First-principles data

According to TASK on r2SCAN geometries, MgZnO2 (Pmc21) with 6.25% of the Mg sites occupied by W (1.3×10²¹ cm⁻³) (long-range-ordered alloy, q = 0 dopant with periodic images, r2SCAN lattice of the undoped host, site point group m, no SOC) (remark: not checked against measurements; another form is close in energy, and other methods may prefer it) has a theoretical mean energy of the second-lowest majority-spin W d level in the gap above the valence band edge of 2.89 eV, a theoretical bottom of the second-lowest majority-spin W d level in the gap (above the valence band edge) of 2.89 eV, a theoretical top of the second-lowest majority-spin W d level in the gap (above the valence band edge) of 2.90 eV, an occupation of the second-lowest majority-spin W d level in the band gap of 100 % and a share on W of the second-lowest majority-spin W d level in the gap of 70 %.